Simulation summary

Within r2SCAN on r2SCAN+rVV10 geometries, a surface Al atom (bonded to 5 O; 1.5 Å below the adsorbate-free surface's top heavy atom) beside intact adsorbed BCl3 on clean α-Al₂O₃(0001) (adsorbed at an areal density of 0.73/nm²) (remark: at best metastable, as a reacted form is lower; a bond of the surface opens) is found to have a ground-state Bader charge of Al of 2.50 e and a Bader charge of Al with the core hole (hole charge included) of 2.96 e.